First-principles data

formula  symmetry  case  functional  remark  result
TiMoC  R3m  Ta dopant on a Mo site (TaMo) (site 2 of 2), sublattice concentration 1/8  MS-PBEl  -  N(E) within ~0.4 eV of E$_F$ 0.731 states/eV per atom
D019 WIr$_3$  -  Ag dopant on a W site (AgW), sublattice concentration 1/6  r²SCAN  -  N(E) within ~0.4 eV of E$_F$ 0.530 states/eV per atom
Au$_8$Ge  I4/mmm  neutral Ge antisite on the Au site (GeAu) (next to 11 Au and 1 Ge), 27 atoms per supercell  HISS  -  N(E) within ~0.4 eV of E$_F$ 0.264 states/eV per atom
Zr$_2$V$_3$Ir  P6$_3$/mmc  neutral Zr monovacancy (v$_{\mathrm{Zr}}$), 36 atoms per supercell  r²SCAN  -  N(E) within ~0.4 eV of E$_F$ 1.090 states/eV per atom
BaIrPdO$_6$  P312  -  GGA-PBEsol  doubtful: the moment doesn't fit the electron count, so bands are partly filled on this k-mesh  N(E) within ~0.4 eV of E$_F$ 0.462 states/eV per atom; electron spin polarization in an energy window around E$_F$ 5.58 %; largest local magnetic moment (spin contribution) 0.995 Bohr magnetons
Mg14CuAl  P-6m2  -  r²SCAN  -  N(E) within ~0.4 eV of E$_F$ 0.321 states/eV per atom
HfZrBi  I4mm  neutral Zr vacancy, 27-atom cell  optB88-vdW  -  N(E) within ~0.4 eV of E$_F$ 0.724 states/eV per atom
Zr$_4$AgAu$_3$Zn$_8$  Imm2  -  HSEsol  -  N(E) within ~0.4 eV of E$_F$ 0.379 states/eV per atom
HfCoGe  P4/nmm  -  r2SCAN-L  -  N(E) within ~0.4 eV of E$_F$ 0.669 states/eV per atom
Zr$_5$TiN$_6$  C2/m  neutral Zr monovacancy (VZr) (site 3 of 3), 36 atoms per supercell  GGA-PBEsol  -  N(E) within ~0.4 eV of E$_F$ 0.320 states/eV per atom
YRuGa  P$\bar{6}$m2  neutral Ga antisite on the Y site (GaY), 36 atoms per supercell  GGA-PBEsol  -  N(E) within ~0.4 eV of E$_F$ 0.644 states/eV per atom
Sr2Au4AgZn3  C222  -  HSE12s  -  N(E) within ~0.4 eV of E$_F$ 0.335 states/eV per atom
Ta$_2$Si  Pnma  Ru dopant on a Ta site (RuTa) (10-fold site), sublattice concentration 1/16  GGA-PBEsol  -  N(E) within ~0.4 eV of E$_F$ 0.491 states/eV per atom
In2AlN2P  Pm  As substituting for P (next to 4 In), 1 in 4  LDA  -  N(E) within ~0.4 eV of E$_F$ 0.074 states/eV per atom
ThHg$_3$  P6$_3$/mmc  Ag dopant on a Hg site (AgHg), sublattice concentration 1/18  r²SCAN  -  N(E) within ~0.4 eV of E$_F$ 0.594 states/eV per atom
ZrTa$_2$NbN$_4$  P$\bar{6}$m2  neutral Nb monovacancy (VNb), 32 atoms per supercell  HSE  -  N(E) within ~0.4 eV of E$_F$ 0.248 states/eV per atom
Pt$_4$Pd$_4$Bi  I4/mmm  neutral H at an interstitial site (H$_{\mathrm{i}}$), 27 atoms per supercell  r²SCAN  -  N(E) within ~0.4 eV of E$_F$ 0.876 states/eV per atom
B11 TiAu  -  Bi dopant on an Au site (BiAu), with 12.5% bismuth  HSE  -  N(E) within ~0.4 eV of E$_F$ 0.396 states/eV per atom
L12 TaCo$_3$  Pm$\bar{3}$m  Be dopant on a Co site (BeCo), with 8.33% beryllium  r2SCAN+SOC  -  N(E) within ~0.4 eV of E$_F$ 0.775 states/eV per atom
Ti$_5$Rh$_3$  P6$_3$/mcm  -  HSE12s  -  N(E) within ~0.4 eV of E$_F$ 0.914 states/eV per atom
1T-TaS2  P-3m1  Sb substituting for Ta, 1 in 9  r2SCAN+D3(BJ)  -  N(E) within ~0.4 eV of E$_F$ 0.386 states/eV per atom
Nb$_5$Se$_4$  I4/m  Fe dopant on a Nb site (FeNb) (7-fold site), sublattice concentration 1/15  HSE  -  N(E) within ~0.4 eV of E$_F$ 0.365 states/eV per atom; electron spin polarization in an energy window around E$_F$ -4.27 %; net μ$_{spin}$ per cell 3.425 Bohr magnetons; largest local magnetic moment (spin contribution) 3.130 Bohr magnetons
B6N3P2As  P3m1  -  GFN1-xTB (tight binding)  -  N(E) within ~0.4 eV of E$_F$ 0.009 states/eV per atom
FeCo$_2$Pt  P4/mmm  -  r²SCAN  -  N(E) within ~0.4 eV of E$_F$ 0.708 states/eV per atom; electron spin polarization in an energy window around E$_F$ -66.71 %; largest local magnetic moment (spin contribution) 3.175 Bohr magnetons
TaNb$_8$  I4/mmm  neutral Nb monovacancy (VNb) (next to 8 Nb), 27 atoms per supercell  r²SCAN  -  N(E) within ~0.4 eV of E$_F$ 1.286 states/eV per atom
Mg2Y3Sc  P4/mmm  neutral Y-on-Sc antisite, 54-atom cell  HSE  -  N(E) within ~0.4 eV of E$_F$ 0.982 states/eV per atom
Sc$_4$AgAl$_3$  Pmmm  neutral Al monovacancy (VAl) (site 1 of 2), 32 atoms per supercell  r2SCAN+SOC  -  N(E) within ~0.4 eV of E$_F$ 0.681 states/eV per atom
MgZrRhNi  F$\bar{4}$3m  -  HSEsol  -  N(E) within ~0.4 eV of E$_F$ 0.534 states/eV per atom
TaTi$_2$C$_3$  P$\bar{3}$m1  -  rev-vdW-DF2  -  N(E) within ~0.4 eV of E$_F$ 0.264 states/eV per atom
Hf$_6$CN  P$\bar{3}$1c  Cl dopant on a C site (ClC), with 25% chlorine  HSE  -  N(E) within ~0.4 eV of E$_F$ 0.419 states/eV per atom
LaTa2Ir2  I4/mmm  -  GGA-PBEsol  -  N(E) within ~0.4 eV of E$_F$ 0.616 states/eV per atom; G$_H$ 58.40 GPa; isotropic Young's modulus in the Voigt–Reuss–Hill (VRH) scheme 157.0 GPa; elastic stiffness c11 264.1 GPa; elastic stiffness c12 135.3 GPa; elastic stiffness c13 125.5 GPa
Ag$_2$Cu$_3$NiSn$_2$  Pmm2  neutral Cu antisite on the Sn site (CuSn) (site 1 of 2), 32 atoms per supercell  GGA-PBEsol  -  N(E) within ~0.4 eV of E$_F$ 0.389 states/eV per atom